{"formula": "HfSiO4", "sg": "I41/amd", "case": "Al on Si's site next to Ti on Hf's site, charge +2, spin 3/2, about C1 symmetry, nucleus: O with 1 Al at 1.79 Å and 1 Ti at 1.97 Å, 2.81 Å from the atom with the most spin", "xc": "r2SCAN on HSE06 geometries", "e²qQ/h for ¹⁷O [MHz]": -8.55, "N↑ − N↓ in the atom's Voronoi cell [electrons]": 0.673}
{"formula": "clean Mo(110) surface after addition of 21.5 H/nm²", "case": "recoil ejection of MoH from the surface, kick along the outward normal to the group MoH as a whole with ligands that it shared with its neighbours, which has 10 Mo-Mo, 3 Mo-H and 1 H-Mo bonds to the surface and whose Mo lies 1.17 Å below the highest atom, 0.84 nm² cell at 0 K", "xc": "DFT-r2SCAN", "mean d_Mo-Mo to the surface prior to the kick [Å]": 2.93, "mean Mo–H anchoring bond length, pre-kick [Å]": 1.90, "bond length d_H–Mo to the substrate before the impulse [Å]": 1.85, "intragroup Mo-H bond length before the kick [Å]": 1.90, "total Bader charge of the group before recoil [e]": 0.21, "net Bader charge of the kicked molybdenum atom prior to recoil [e]": 0.52}
{"formula": "amorphous indium zinc oxide with an atomic In:Zn ratio of 5:1", "case": "O atom (bonded to 3 In; 3.03 Å from the defect) at two interstitial H from a split H2 (charge 0; as one H on metal and a hydroxyl; the metals nearest to either H are In at 1.8 Å, Zn at 2.3 Å, Zn at 2.4 Å, In at 2.8 Å and In at 2.8 Å)", "xc": "LAK on r2SCAN geometries", "remark": "such values missed their lab check; a learned potential made the glass", "NQCC C_Q for ¹⁷O [MHz]": 7.57}
{"formula": "alpha-quartz SiO2", "sg": "No. 154", "case": "interstitial Cu paired with a Sn-on-Si substitution, charge +2, spin 1/2, about C1 symmetry, nucleus: O with 2 Si at 1.65 to 1.67 Å and 1 Cu at 2.22 Å, 2.22 Å from the atom with the most spin", "xc": "PBEsol on HSE06 geometries", "¹⁷O Fermi contact term [MHz]": -21.1, "A_dip(¹⁷O) (A∥ = A_iso + 2A_dip) [MHz]": -9.54, "N↑ − N↓ in the atom's Voronoi cell [electrons]": 0.053}
{"formula": "single W adatom on the Al_0.75Ti_0.25 top layer of Al(111)", "xc": "r2SCAN+rVV10", "remark": "this method missed its lab check on metal adatoms; the added element's arrangement is assumed", "ΔE_ads from the free atom (negative = exothermic) [eV]": -3.811}
{"formula": "oxygen vacancy (V_O) close to the interface between amorphous Y2O3 and amorphous SiO2", "case": "4.3 Å into the amorphous Y2O3 from interface 1, at a site bonded to 3 Y", "xc": "DFT-r2SCAN", "remark": "one site in one model; the glass itself may hold the carrier; the same calculation in HSE06 missed its lab check", "E_t − E_v (+1/0), a-Y2O3 [eV]": 3.64}
{"formula": "amorphous gallium zinc oxide with an atomic Ga:Zn ratio of 1:1", "case": "O atom (neighbours Ga at 1.93 Å (which has 5 O), Zn at 2.00 Å (5 O), Zn at 2.01 Å (4 O), Zn at 2.06 Å (4 O)), defect-free, quenched sample 2, 1 eV broadening, energy scale calibrated to ZnO's measured peak", "xc": "r2SCAN with half a core hole", "remark": "such values missed their lab check; a learned potential made the glass", "E_onset (O K-edge, σ = 0.25 Mb) [eV]": 532.30, "center of mass of the O K-edge XAS spectrum between 528 and 548 eV [eV]": 539.21, "O K-edge XANES peak energy (peak 1 of 2) [eV]": 537.2, "energy of the 2nd of 2 peaks in the O K-edge XANES [eV]": 543.4}
{"formula": "hexagonal BN", "case": "Al-on-B substitution, at the measured lattice, charge -1, spin 1/2, about Cs symmetry, nucleus: Al with 3 N at 1.78 to 1.79 Å, part of the defect, 2.42 Å from the atom with the most spin", "xc": "DD-PBE0 on HSE06 geometries", "remark": "this charge is never the stable one", "e²qQ/h of ²⁷Al [MHz]": 9.56, "N↑ − N↓ in the atom's Voronoi cell [electrons]": 0.243}